{"compound": "α-cristobalite SiO2(101) with 4.9 single silanols per nm²", "system": "band of the Si-O stretch of O bonded to Hf and Si (mixed with the Hf-O stretch of O bonded to Hf and Si; one mode per cell) at the reacting site before the step Hf-O-H* + TiCl4 → Hf-O-TiCl3* + HCl (earlier: HfCl4 binds at O-H and loses Cl as HCl, then H2O replaces the grafted group's Cl with OH, releasing HCl (three times)), 1.6 nm² cell", "method": "rev-vdW-DF2", "remark": "such values missed their lab check in r2SCAN+rVV10", "harmonic wavenumber [cm-1]": 1021}